Crystal	Symmetry	System	Theory	Remark	Result	measured
InCu7O4	P2/m	-	MACE-MPA-0 (machine-learned potential)	-	lowest Γ-point phonon frequency excluding acoustic modes (imaginary reported as negative) 44.81 cm-1	-
Ta<sub>2</sub>NbW<sub>2</sub>C<sub>5</sub>	C2/m	-	r2SCAN	-	minimum first-shell distance around W 2.143 Å; d<sub>max</sub> from W to its first coordination shell 2.324 Å	-
GdLaRu<sub>4</sub>Si<sub>4</sub>	Cmmm	(010)-plane biaxial strain: +1%	r2SCAN	-	electronic DOS in a window of about ±0.2 eV centered on the Fermi energy 0.471 states/eV per atom; spin polarisation in the vicinity of the Fermi level -2.23 %; maximum site-projected spin moment 6.826 Bohr magnetons	-
ZnO (zinc oxide)	P4/mmm	(001)-plane biaxial strain: -2%	LDA+U	-	strain energy 23.38 meV/atom; mean in-plane stress σ<sub>∥</sub> (positive = tensile) -13.34 GPa	-
RbSrI3	Pnma	-	PBE	-	mean atomic volume 47 Å³ per atom	-
BaHf<sub>3</sub>O<sub>6</sub>	P4/mmm	-	PBEsol	-	E<sub>form</sub> -2.8 eV/atom	-
MgBe<sub>2</sub>As<sub>2</sub>	P-3m1	-	MACE-MPA-0 (machine-learned potential)	-	G<sub>H</sub> 38.32 GPa; Hill-averaged Young's modulus 99.32 GPa; elastic constant C<sub>11</sub> 156.1 GPa; elastic constant C<sub>12</sub> 54.69 GPa; elastic constant C<sub>13</sub> 39.40 GPa; elastic constant C<sub>33</sub> 151.5 GPa	-
ordered Si<sub>0.5</sub>Ge<sub>0.5</sub>	P2<sub>1</sub>/m	(001) in-plane biaxial strain of +2.4%, no out-of-plane cell relaxation	GFN1-xTB (tight binding)	-	theoretical direct band gap 0.347 eV	-
Heusler Co<sub>2</sub>FeIn	Fm-3m	-	LDA	-	net spin moment 1.3 μB per atom	-
Th<sub>3</sub>Ge<sub>2</sub>	P4/mbm	-	PBEsol	without LO-TO splitting	maximum zone-center phonon frequency (no LO-TO splitting) 192 cm-1	-
BaCuRuAs<sub>2</sub>	I-4m2	-	PBE	-	E<sub>form</sub> -0.5 eV/atom	-
clausthalite (lead selenide)	-	-	PBEsol	-	density 8.400 g cm⁻³; average distance from each atom to its closest neighbor 3.047 Å; unit-cell parameter a 6.094 Å; mean distance d<sub>avg</sub> of the 6 nearest atoms from the Pb site 3.047 Å	density 8.1 g/cm³ (clausthalite, 288 K), a = 6.117 Å (NaCl type, 300 K)
Sn<sub>2</sub>Si<sub>6</sub>C<sub>7</sub>Ge	P3m1	(0001)-plane biaxial strain: +1.6%	PBE	doubtful	strain energy 6.538 meV/atom	-
InGaZnO<sub>4</sub> (IGZO)	R3m	(0001)-plane biaxial strain: +1%	PET-MAD-S 1.6 (machine-learned potential)	-	strain energy 1.929 meV/atom; mean in-plane stress σ<sub>∥</sub> (positive = tensile) 2.625 GPa	-
Cu<sub>3</sub>Fe<sub>3</sub>SSe<sub>5</sub>	P3m1	(0001)-plane biaxial strain: +3%	rev-vdW-DF2	-	lattice strain perpendicular to the (0001) planes -2.472 %	-
Ti<sub>2</sub>CCd MAX phase	-	-	r2SCAN	-	electronic DOS in a window of about ±0.2 eV centered on the Fermi energy 0.508 states/eV per atom	-